{"compound": "monoclinic Rb₄Al₂InGa₃", "space_group": "#8", "method": "vdW-DF-cx", "remark": "doubtful: it includes the strain energy of another functional's geometry", "alloy formation enthalpy from the Imm2 parent compounds Rb₄Al₅In and Rb₄InGa₅ [meV/atom]": -17.32}